Calculated properties

substitutional As on the S site in freestanding 2H-WS2 monolayer by HSE06 (remark: such sites, shapes and spins missed their lab check) -> nearest-neighbour As–W distance in charge state -1 2.55 angstrom, Bader (QTAIM) charge of the As atom, q = -1 -0.35 e